Calculated properties

Q: What does LC-ωPBE-D3(BJ)/SMD//B3LYP-D4 give for the reaction of OH⁻(aq) with the low-k SiOCH model cluster Si(CH3)(OH)2-OSiH3 that cleaves the Si–O bond (2 further explicit waters, etchant at 1 mol/L, associative path) (remark: this method missed its lab check)?
A: The Gibbs energy of the reactant complex relative to the separated reactants (25 °C) is -13.2 kJ/mol, the Gibbs energy of the first transition state relative to the separated reactants (Si-O forms, 25 °C) is 45.7 kJ/mol, the Gibbs energy of the intermediate relative to the separated reactants (adduct, 25 °C) is 22.8 kJ/mol, the Gibbs energy of the second transition state relative to the separated reactants (Si-O breaks, 25 °C) is 34.1 kJ/mol and the Gibbs energy of the product complex relative to the separated reactants (25 °C) is -18.5 kJ/mol.

Task: estimate the r2SCAN+rVV10 result for the reaction GaCH3(g) + H* → GaH(CH3)* (insertion in a surface bond) at a surface N atom on H-covered InN(000-1) (H on three top atoms in four, 1.30 nm² cell).
Answer: length of the new Ga-N bond in the product 2.08 Å and length of the new Ga-H bond in the product 1.58 Å

Q: What does r2SCAN meta-GGA give for a Ga atom (bonded to 4 O; 3.74 Å from the defect) at an O vacancy (charge 0; the missing O was bonded to 3 Ga; nearest metals Ga at 1.6 Å, Ga at 1.6 Å, Ga at 2.7 Å, Ga at 3.1 Å and Ga at 3.6 Å) in amorphous Ga2O3 (a-Ga2O3) (remark: such values missed their lab check; a learned potential made the glass)?
A: The quadrupole coupling C_Q of ⁷¹Ga is -10.2 MHz and the field-gradient asymmetry η is 0.79.

Q: What does r2SCAN meta-GGA give for Sn on In's site next to Zn on Ga's site in CuAu-I ordered InGaAs2 in P-4m2 (an ordered alloy, in its lowest form at each charge) (remark: not checked against measurements)?
A: The lowest principal value of the elastic dipole (positive if it expands the crystal) (charge 0) is -0.8 eV, the middle principal value of the elastic dipole (positive if it expands the crystal) (charge 0) is 0.3 eV and the highest principal value of the elastic dipole (positive if it expands the crystal) (charge 0) is 0.3 eV.

Task: estimate the HSE06 hybrid DFT result for B_i migration in cubic ZnS (path: the lowest for long-range travel, charge +3) (remark: a rival form or path lies close; not checked against measurements).
Answer: lowest principal value of the saddle's elastic dipole less the ground state's orientation average (positive if it expands the crystal) -7.0 eV, middle principal value of the saddle's elastic dipole less the ground state's orientation average (positive if it expands the crystal) -5.0 eV and highest principal value of the saddle's elastic dipole less the ground state's orientation average (positive if it expands the crystal) -0.1 eV

Q: What does transition-state theory with Eckart tunneling on PBE0-D3(BJ)//ωB97X-D3(BJ) give for the gas-phase protolysis SnCl2 + CH3C(O)OH → Sn(CH3C(O)O)Cl + HCl (remark: the same calculation in ωB97M-V missed its lab check on rates)?
A: The log10 of the rate constant in cm³ molecule⁻¹ s⁻¹ (100 °C, high-pressure limit) is -14.8, the log10 of the rate constant in cm³ molecule⁻¹ s⁻¹ (200 °C, high-pressure limit) is -14.8, the log10 of the rate constant in cm³ molecule⁻¹ s⁻¹ (300 °C, high-pressure limit) is -14.7 and the log10 of the rate constant in cm³ molecule⁻¹ s⁻¹ (400 °C, high-pressure limit) is -14.6.

Q: What does B3LYP-D4/C-PCM give for the second transition state in the aqueous cleavage of the Si-N bond of Si(NH2)(OH)2-NHSiH3 (a silicon nitride cluster model) by OH⁻ with N(CH3)4⁺ (3 further explicit waters, etchant at 1 mol/L, its parts already together, associative path; at this point: 2 H transfers)?
A: The Si-N distance (bond to the leaving group) is 1.747 Å and the magnitude of the imaginary frequency is 1039 cm-1.

Task: estimate the rev-vdW-DF2 result for solid Li2Pb2(OtBu)6 (molecular crystal, space group P21/c, 2 formula units per primitive cell).
Answer: mean Pb-O bond length 2.249 Å, mean Li-O bond length 1.988 Å, mean bridged Li-Li distance 2.630 Å, shortest intermolecular C-H contact 2.82 Å, shortest intermolecular H-H contact 2.30 Å and shortest intermolecular C-C contact 3.73 Å

Q: What does r2SCAN meta-GGA give for Cl at a vacancy trap on the N sublattice of MoN in Pnma (Cl next to 6 Mo and 7 N, including the vacancy's formation, Cl taken from Cl2 gas, removed N referred to the pure element) (remark: not checked against measurements; the defect's cell may have distorted, which slightly raises its energy)?
A: The solution energy (without zero-point energy) is 3.66 eV and the solution energy (with zero-point energy) is 3.71 eV.

Task: estimate the r2SCAN+rVV10 result for the reaction GeH4(g) → GeH3* + H* (dissociative adsorption; GeH3 goes to the N atom and H to the Al atom) at two bonded surface atoms (bare Al and bare N) on bare AlN(11-20) (1.07 nm² cell) (remark: not checked against measurements).
Answer: adsorption energy before reaction (negative if bound) -0.63 eV, reaction energy (from the separated reactants to the product) -1.21 eV and reaction energy (from the separated reactants to the product, at the best site found) -1.62 eV

Task: estimate the HSE06 ΔSCF on r2SCAN+rVV10 geometries result for a Ge atom (in C10H28GeO2SbSi2; bonded to 2 O and Sb, and to O of the surface) of the adsorbed product of the step O-Ge(OEt)3* + Sb(SiMe3)3 → O-Ge(OEt)2(Sb(SiMe3)2)* + SiMe3(OEt) (earlier: Ge(OEt)4 binds at O-H and loses OEt as EtOH) on α-cristobalite SiO2(101) surface with 4.9 single silanol groups per nm² (coverage 0.61 per nm²) (remark: its lab check passed, but had no case like this; a 3p hole stands in for the 3d one; the product may have lower forms; less sure, as electrons probably drifted into a level that the hole pulls down).
Answer: core-level Ge 3d5/2 binding energy (from the vacuum level of the adsorbate-free surface, calibrated to one measured line) 37.06 eV

Task: estimate the transition-state theory on r2SCAN+rVV10 result for a single Ag adatom on 3%-biaxially-tensile-strained graphene (remark: this method missed its lab check on barriers; the prefactor is assumed, and may be tenfold off; only a scale, as the barrier is under 3 kT).
Answer: rate per path of hopping in the easiest direction (25 °C) 4.7e+12 s⁻¹, rate per path of hopping in the easiest direction (100 °C) 6.3e+12 s⁻¹, rate per path of hopping in the easiest direction (250 °C) 9.3e+12 s⁻¹ and rate per path of hopping in the easiest direction (400 °C) 1.2e+13 s⁻¹

Task: estimate the r2SCAN molecular dynamics result for one impact of a neutral 35 eV Ar atom on (100)-oriented Si slab with a 2×1 reconstruction and every dimer atom singly terminated by F (incident along the normal, aimed at a point 0.1 Å from the highest atom, which is F, on a line that passes 0.11 Å from F 1.5 Å above the top and 0.60 Å from Si at the top, slab at 0 K, depths below the host's highest atom, negative above it) (remark: one trajectory, not a mean).
Answer: depth of the projectile (at 66.1 fs) -1.72 Å, depth of the projectile (at 105 fs) -1.29 Å, depth of the projectile (at 188.7 fs) -1.09 Å, depth of the projectile (at 272.4 fs) -1.55 Å, depth of the projectile (at 353.4 fs) -2.40 Å and depth of the projectile (at 437.4 fs) -3.43 Å

Q: What does DD-r2SCAN give for zinc replacing indium paired with an indium monovacancy (Zn_In–V_In) in bixbyite In2O3 in Ia-3 (on the In site with 6 O neighbours at a mean 2.18 Å and the In site with 6 O neighbours at a mean 2.19 Å, net spin 3 μB at charge +1 and 2 μB at charge 0) (remark: the same atoms are lower as another defect; the spin is unsure; the carrier changes its orbital on the way; such barriers missed their lab check, and real ones can be far lower)?
A: The Marcus capture barrier (electron capture at charge +1) is 0.28 eV.

Q: What does r2SCAN+rVV10 give for lone cesium atom on a free-standing one-layer GaS membrane with one missing S atom in the top face (remark: not checked against measurements)?
A: The barrier to pass through the sheet from where it lands (from above) is 5.32 eV and the barrier to pass through the sheet from where it lands (from below) is 5.29 eV.

Q: What does r2SCAN molecular dynamics give for the recoil ejection of Si from the surface of bare C54-TiSi2(001) (kick along the outward normal to the Si atom, which has 4 Si-Ti and 3 Si-Si bonds to the surface and is outermost, 1.57 nm² cell at 0 K) (remark: not checked against measurements)?
A: The threshold recoil energy is 5.79 eV and the ratio of the threshold recoil energy to the frozen-atom removal energy is 1.07.

Task: estimate the RPBE//rev-vdW-DF2 result for BH3 adsorbed on Rh(100) (remark: the same calculation in rev-vdW-DF2 missed its lab check on binding energies).
Answer: harmonic free energy of adsorption at 10 Pa (200 °C) -1.18 eV, harmonic free energy of adsorption at 10 Pa (300 °C) -0.94 eV and harmonic free energy of adsorption at 10 Pa (400 °C) -0.70 eV

Q: What does HSE06 hybrid DFT give for chlorine replacing oxygen paired with magnesium replacing zirconium (Cl_O–Mg_Zr) in monoclinic ZrO2 (charge -2, spin 1/2, on the O site with 3 Zr at a mean 2.09 Å, about C1 symmetry, nucleus: Zr with 7 O at 2.07 to 2.27 Å, 3.18 Å from the atom with the most spin) (remark: hardly checked against measurements for such a metal; much of the isotropic part may be the PAW potential's error; the isotropic part is numerically unsure by about 3 MHz; the orbital term is left out, and may be large; the isotropic part lacks core polarization)?
A: The principal ⁹¹Zr hyperfine value (smallest in size) is 15.6 MHz, the principal ⁹¹Zr hyperfine value (middle in size) is 33.1 MHz and the principal ⁹¹Zr hyperfine value (largest in size) is 39.5 MHz.

Q: What does DFT (PBEsol) give for the band of the symmetric Si-C stretch of CH3 bonded to Si (mixed with the symmetric Si-O stretch of O bonded to two Si; the lower in wavenumber of 2 such; one mode per cell) at the reacting site after the step O-H* + SiMe3(NMe2) → O-SiMe3* + HNMe2 on Si0.5Ge0.5(100) with OH at each dimer's Si site and H at its Ge site, arranged on alternate sides of the dimer row (1.2 nm² cell) (remark: not checked against measurements; one random arrangement of the alloy; the product may have lower forms; rough, from few k-points)?
A: The infrared intensity (per cell, summed over both in-plane directions) is 30 km/mol.

Task: estimate the r2SCAN+rVV10 result for CF3 on an a-Al2O3 surface with an OH density of 7.2 nm⁻² (coverage 0.90 per nm², reacted: split into COF2 (with O from the surface, unbound) and F (on Al), 1 C-F bond opened) (remark: not checked against measurements; electrons probably enter the slab's conduction band, so it's sensitive to the cell and method; one small patch, and a learned potential made the glass; the surface is metastable, as it has a lower form; other products may be lower).
Answer: reactive adsorption energy from the gas (negative if exothermic) -0.32 eV

Task: estimate the PBEsol ΔSCF on r2SCAN+rVV10 geometries result for a Cl atom (bonded to In; one of 3 alike) of intact adsorbed InCl3 on 1 ML H(fcc)/Ru(0001) (coverage 0.99 per nm²) (remark: not checked against measurements).
Answer: core-level Cl 2p3/2 binding-energy shift (relative to Cl bonded to In in gaseous InCl3, after adding the adsorbate-free surface's work function) -3.48 eV

Q: What does HSE06 hybrid DFT give for a V_O–H complex near the m-HfO2(001)/a-SiO2 interface (5.9 Å into the monoclinic HfO2 from interface 1) (remark: one site in one model; the passivant doesn't stay bonded at the defect; its depth differs with its charge)?
A: The net spin moment (charge state +3) is 0.00 μB, the length of the H atom's shortest bond, to O (charge state +3) is 0.969 Å and the intrinsic atomic orbital (IAO) charge of the H atom (charge state +3) is 0.38 e.

Task: estimate the r2SCAN meta-GGA result for nitrogen replacing carbon paired with oxygen replacing carbon (N_C–O_C) in 4H-SiC (on the hexagonal site of C and the quasi-cubic site of C, net spin 1 μB at charge 0 and 0 μB at charge -1, in a metastable form at charge -1) (remark: one charge is never the lowest (negative U); one charge would lose its carrier to a band; such energies were too low in their lab check).
Answer: vertical photoionization energy (electron release from charge -1) 0.82 eV and vertical emission energy if radiative (hole capture at charge -1) 1.79 eV

Task: estimate the LDA + Kubo-Greenwood on PBEsol geometries result for randomly placed Ru atoms on Ti sites in TiN in Fm-3m (2.9 per 100 lattice sites, or 6% of the Ti sites, atoms at rest, averaged over directions).
Answer: residual resistivity 35.6 μΩ cm and residual resistivity per defect concentration 12 μΩ cm per % of sites